tetragonal Ba3Fe3O7 in P4/mmm / r2SCAN+U / computed band-gap energy: 0.55 eV
monoclinic H2B4O7 in P2_1 / DFT-r2SCAN / computed smallest direct gap: 7.87 eV
tetragonal MgZn3Te4 in P-4m2 / DFT-r2SCAN / V/N: 29.8 Å³/atom
monoclinic AgCuCl4 in P2_1/c / rev-vdW-DF2 / magnetic moment per atom: 0.00 μB per atom
tetragonal PtZnGa in P4/nmm / DFT-r2SCAN / incompressibility: 125 GPa
orthorhombic ScW4B5 in Cmcm / DFT-r2SCAN / incompressibility: 307 GPa
GeH2Br2 in C2/c / r2SCAN+D4 / density ρ: 3.10 g/cm³ / E_compound − E_competing phases: 27 meV atom⁻¹
triclinic Na4TiO4 in P-1 / DFT-PBE / density ρ: 2.66 g/cm³ / E_compound − E_competing phases: 100 meV atom⁻¹ / atomisation energy per atom: 4.48 eV per atom
orthorhombic ReCoB in Pnma, treated as non-magnetic / DFT-r2SCAN / computed band-gap energy: 0.00 eV
trigonal Na3YP6O18 in P312 / DFT-r2SCAN / clamped-ion permittivity ε∞ computed with the r2SCAN functional: 2.36
K2AuH5 in P4/mmm / DFT-PBE / V/N: 18.3 Å³/atom
rhombohedral RaBa2Ac2Sb2Se2S in R3m / r2SCAN+rVV10 / V/N: 37.3 Å³/atom
orthorhombic Mn3C in Pnma / DFT-PBE / max. atomic moment: 0.70 μB / magnetic polarization J: 0.00 T / unsigned degree of spin polarisation at EF: 0.0 % / energetic preference for ferromagnetism over the lowest-lying alternative ordering: -3 meV per magnetic atom
triclinic LuYF6 in P-1 / DFT-r2SCAN / ΔHf: -4.42 eV per atom
triclinic Ta5Ni2Ge3 in P1 / DFT-r2SCAN / computed band-gap energy: 0.00 eV
triclinic CuBe3AlSe5 in P1 / r2SCANh / V/N: 18.8 Å³/atom
cubic VMnCo2 in Fm-3m / DFT-PBE / density ρ: 7.82 g/cm³ / E_compound − E_competing phases: 64 meV atom⁻¹ / atomisation energy per atom: 4.94 eV per atom / N(EF): 0.95 per eV per atom
cubic Si2O(SO4)3 in Ia-3 / DFT-r2SCAN / ΔHf: -1.75 eV per atom
Na2Au3Al in R-3m / DFT-r2SCAN / density ρ: 9.47 g/cm³ / E_compound − E_competing phases: -29 meV atom⁻¹ / atomisation energy per atom: 3.09 eV per atom / N(EF): 0.21 per eV per atom
cubic GdPtBi in F-43m / DFT-r2SCAN / V/N: 25.6 Å³/atom
monoclinic MgCl2·H2O in P2_1 / DFT-r2SCAN / density ρ: 2.06 g/cm³ / E_compound − E_competing phases: 14 meV atom⁻¹ / atomisation energy per atom: 3.59 eV per atom
cubic Co8TiS8 in Fm-3m / DFT-PBEsol / V/N: 14.1 Å³/atom
cubic YOs2 in Fd-3m / DFT-r2SCAN / G: 29.6 GPa / elastic modulus: 85 GPa
ZnNi2O4 in I41/a / r2SCAN+U / density ρ: 5.95 g/cm³